r2SCAN+rVV10 gives Y6BiP2Te3 (C2/m) a mean imaginary dielectric constant ε₂ due to interband transitions at wavelengths of 800 to 2500 nm of 14. DFT (r2SCAN) predicts that Hf4CuGe4 (C2/m) has a mean imaginary dielectric constant ε₂ due to interband transitions at wavelengths of 800 to 2500 nm of 28. DFT (r2SCAN) gives NbRh3Zn2 (Cmmm) a mean imaginary dielectric constant ε₂ due to interband transitions at wavelengths of 800 to 2500 nm of 33. DFT (r2SCAN) gives Mg2Pd9Sn (I4mm) a mean imaginary dielectric constant ε₂ due to interband transitions at wavelengths of 800 to 2500 nm of 51. DFT (r2SCAN) gives LaZn3Ge (Cmcm) a mean imaginary dielectric constant ε₂ due to interband transitions at wavelengths of 800 to 2500 nm of 28. DFT (r2SCAN) predicts that Pd5Ag2Zn (I4/mmm) has a mean imaginary dielectric constant ε₂ due to interband transitions at wavelengths of 800 to 2500 nm of 41. DFT (r2SCAN) predicts that HfTiIr (Imma) has a mean imaginary dielectric constant ε₂ due to interband transitions at wavelengths of 800 to 2500 nm of 36. DFT (r2SCAN) gives Fe4Pd5Pt (P4/mmm) a mean imaginary dielectric constant ε₂ due to interband transitions at wavelengths of 800 to 2500 nm of 34. DFT (r2SCAN) predicts that Ca2Mg (I4/mmm) has a mean imaginary dielectric constant ε₂ due to interband transitions at wavelengths of 800 to 2500 nm of 19. DFT (r2SCAN) gives Sc3GeSe2 (Immm) a mean imaginary dielectric constant ε₂ due to interband transitions at wavelengths of 800 to 2500 nm of 4.1. r2SCAN+rVV10 gives InGa2Se4 (P-42m) a mean imaginary dielectric constant ε₂ due to interband transitions at wavelengths of 800 to 2500 nm of 2.1. DFT (r2SCAN) gives CaCu2Al5 (Immm) a mean imaginary dielectric constant ε₂ due to interband transitions at wavelengths of 800 to 2500 nm of 23. DFT (r2SCAN) gives Pd3Ag4 (Immm) a mean imaginary dielectric constant ε₂ due to interband transitions at wavelengths of 800 to 2500 nm of 19. DFT (r2SCAN) predicts that LaNi2AsP (P4/nmm) has a mean imaginary dielectric constant ε₂ due to interband transitions at wavelengths of 800 to 2500 nm of 31. DFT (r2SCAN) predicts that LuTiGe (P4/nmm) has a mean imaginary dielectric constant ε₂ due to interband transitions at wavelengths of 800 to 2500 nm of 20. DFT (r2SCAN) gives TaRhPd2 (P4/mmm) a mean imaginary dielectric constant ε₂ due to interband transitions at wavelengths of 800 to 2500 nm of 22.